Simulation summary

* amorphous 2:3:1 indium-gallium-zinc oxide, O atom (neighbours Ga at 1.92 Å (which has 4 O), Ga at 1.97 Å (5 O), Ga at 1.98 Å (4 O), In at 2.43 Å (6 O)), undefected host, quenched structure no. 6, broadening width 1 eV, energies corrected to reproduce the experimental peak in ZnO: LAK with a full core hole on r2SCAN geometries (remark: not checked against measurements; a learned potential made the glass) O K-edge absorption cross section at the 1st of 2 peaks 1.43 Mb, X-ray absorption cross-section σ at the 2nd of 2 O K-edge peaks 0.90 Mb
* amorphous Ga-Zn oxide (Ga:Zn = 1:2), mean spectrum of 8 random O atoms, defect-free, quenched sample 2, 1 eV broadening, energy scale calibrated to ZnO's measured peak: LAK with a full core hole on r2SCAN geometries (remark: not checked against measurements; a learned potential made the glass) X-ray absorption cross section at the single peak of the oxygen K edge 1.09 Mb
* amorphous InGaZnO4 of low density (5.24 g/cm³), O atom (neighbours In at 1.97 Å (which has 4 O), Zn at 2.01 Å (4 O), In at 2.07 Å (5 O)), defect-free, quenched sample 7, 1 eV broadening, energy scale calibrated to ZnO's measured peak: LAK with a full core hole on r2SCAN geometries (remark: not checked against measurements; a learned potential made the glass) O K-edge absorption cross section at the 1st of 4 peaks 0.68 Mb, X-ray absorption cross-section σ at the 2nd of 4 O K-edge peaks 0.65 Mb, O K-edge XANES peak cross-section (peak 3 of 4) 0.73 Mb, O K-edge NEXAFS peak height (absolute cross section, 4th of 4 peaks) 0.45 Mb
* amorphous Ga-Zn oxide (Ga:Zn = 2:1), O atom (neighbours Zn at 1.95 Å (which has 4 O), Ga at 2.02 Å (4 O), Zn at 2.05 Å (4 O), Zn at 2.12 Å (4 O); 3.97 Å from the defect) at an O vacancy (charge +2; the missing O was bonded to 3 Ga; nearest metals Ga at 2.5 Å, Ga at 3.3 Å, Zn at 3.3 Å, Zn at 3.4 Å and Ga at 3.5 Å), 1 eV broadening, energy scale calibrated to ZnO's measured peak: LAK with a full core hole on r2SCAN geometries (remark: not checked against measurements; a learned potential made the glass; includes a lasting rearrangement of the glass) O K-edge absorption cross section at the 1st of 3 peaks 1.54 Mb, X-ray absorption cross-section σ at the 2nd of 3 O K-edge peaks 0.51 Mb, O K-edge XANES peak cross-section (peak 3 of 3) 0.46 Mb
* In-Zn-O in the amorphous phase (In:Zn at. ratio 2:1), O atom (of a hydroxyl; neighbours Zn at 2.00 Å (which has 4 O), In at 2.18 Å (6 O), In at 2.26 Å (6 O); H at 1.011 Å; 1.01 Å from the defect) at interstitial H (charge +1; as a hydroxyl; nearest metals Zn at 2.3 Å, In at 2.6 Å, In at 2.7 Å, In at 2.8 Å and In at 2.8 Å), 1 eV line broadening, absolute energy scale set by the measured peak of ZnO: LAK with a full core hole on r2SCAN geometries (remark: not checked against measurements; a learned potential made the glass) O K-edge absorption cross section at the 1st of 2 peaks 0.86 Mb, X-ray absorption cross-section σ at the 2nd of 2 O K-edge peaks 1.24 Mb
* Ga-Zn-O in the amorphous phase (Ga:Zn at. ratio 1:1), O atom (neighbours Ga at 1.83 Å (which has 4 O), Ga at 1.85 Å (4 O), Zn at 2.05 Å (4 O)), undefected host, quenched structure no. 3, broadening width 1 eV, energies corrected to reproduce the experimental peak in ZnO: LAK with a full core hole on r2SCAN geometries (remark: not checked against measurements; a learned potential made the glass) X-ray absorption cross section at the single peak of the oxygen K edge 1.09 Mb
* amorphous Ga-Zn oxide (Ga:Zn = 1:5), O atom (neighbours Zn at 1.90 Å (which has 3 O), Zn at 1.92 Å (3 O), Zn at 1.97 Å (4 O), Zn at 2.08 Å (4 O); 2.61 Å from the defect) at an O vacancy (charge +2; the missing O was bonded to 1 Ga and 3 Zn; nearest metals Zn at 2.3 Å, Zn at 2.4 Å, Ga at 2.7 Å, Zn at 2.7 Å and Zn at 3.2 Å), 1 eV broadening, energy scale calibrated to ZnO's measured peak: r2SCAN with a full core hole (remark: not checked against measurements; a learned potential made the glass) O K-edge absorption cross section at the 1st of 2 peaks 1.47 Mb, X-ray absorption cross-section σ at the 2nd of 2 O K-edge peaks 0.42 Mb
* amorphous In-Ga-Zn oxide (In:Ga:Zn = 3:2:1), O atom (neighbours Ga at 1.85 Å (which has 4 O), Zn at 1.90 Å (4 O), In at 2.17 Å (6 O)), defect-free, quenched sample 4, 1 eV broadening, energy scale calibrated to ZnO's measured peak: r2SCAN with a full core hole (remark: not checked against measurements; a learned potential made the glass) O K-edge absorption cross section at the 1st of 2 peaks 0.98 Mb, X-ray absorption cross-section σ at the 2nd of 2 O K-edge peaks 0.81 Mb
* In-Zn-O in the amorphous phase (In:Zn at. ratio 5:1), O atom (neighbours In at 2.10 Å (which has 6 O), In at 2.19 Å (5 O), In at 2.21 Å (5 O), In at 2.27 Å (6 O)), undefected host, quenched structure no. 7, broadening width 1 eV, energies corrected to reproduce the experimental peak in ZnO: r2SCAN with a full core hole (remark: not checked against measurements; a learned potential made the glass) O K-edge absorption cross section at the 1st of 3 peaks 1.08 Mb, X-ray absorption cross-section σ at the 2nd of 3 O K-edge peaks 0.80 Mb, O K-edge XANES peak cross-section (peak 3 of 3) 0.51 Mb
* amorphous 1:4:1 indium-gallium-zinc oxide, O atom (neighbours Ga at 1.85 Å (which has 4 O), Ga at 1.85 Å (4 O), Ga at 1.92 Å (5 O)), undefected host, quenched structure no. 1, broadening width 1 eV, energies corrected to reproduce the experimental peak in ZnO: r2SCAN with a full core hole (remark: not checked against measurements; a learned potential made the glass) X-ray absorption cross section at the single peak of the oxygen K edge 1.23 Mb